Simulation summary

1. YB6 in Pm-3m: PBEsol electronic DOS in a window of about ±0.2 eV centered on the Fermi energy 0.120 states/eV per atom
2. ZrZn3 in Pm-3m: PBEsol electronic DOS in a window of about ±0.2 eV centered on the Fermi energy 0.652 states/eV per atom, mean magnitude of the group velocity on the Fermi surface 4.225 10⁵ m/s, VRH shear modulus G 51.99 GPa, Hill-averaged Young's modulus 134.7 GPa, C11 146.9 GPa, C12 90.88 GPa
3. L12 Al3Ti: PBEsol electronic DOS in a window of about ±0.2 eV centered on the Fermi energy 0.592 states/eV per atom, mean magnitude of the group velocity on the Fermi surface 5.194 10⁵ m/s, VRH shear modulus G 74.92 GPa, Hill-averaged Young's modulus 183.8 GPa, C11 197.1 GPa, C12 69.64 GPa [measured: Al3Ti (tI8, I4/mmm): shear modulus 93 GPa (polycrystal, average of single-crystal constants); Al3Ti (I4/mmm): Young's modulus 220 GPa (nanoindentation)]
4. SnRuSr2O6 in I4/m, +0.5% uniaxial strain along [001]: PBEsol electronic DOS in a window of about ±0.2 eV centered on the Fermi energy 0.498 states/eV per atom, spin polarization ratio near the Fermi energy -99.66 %, largest atomic spin magnetic moment 1.056 Bohr magnetons, strain energy Es 0.278 meV/atom, uniaxial tensile stress (negative in compression) 1.173 GPa
5. NiAu in C2/m, -3% biaxial strain in the (100) plane: LDA electronic DOS in a window of about ±0.2 eV centered on the Fermi energy 1.186 states/eV per atom, spin polarization ratio near the Fermi energy -53.47 %, largest atomic spin magnetic moment 0.302 Bohr magnetons
6. NbH in I4/mmm, -1.5% biaxial strain in the (001) plane: LDA electronic DOS in a window of about ±0.2 eV centered on the Fermi energy 0.562 states/eV per atom, mean magnitude of the group velocity on the Fermi surface 4.639 10⁵ m/s
7. β-Sn-type InSb, +1% biaxial strain in the (001) plane: r2SCAN+rVV10 electronic DOS in a window of about ±0.2 eV centered on the Fermi energy 0.392 states/eV per atom, mean magnitude of the group velocity on the Fermi surface 12.59 10⁵ m/s
8. NbTa2HfN4 in Cmmm, at 6 GPa: PBE electronic DOS in a window of about ±0.2 eV centered on the Fermi energy 0.376 states/eV per atom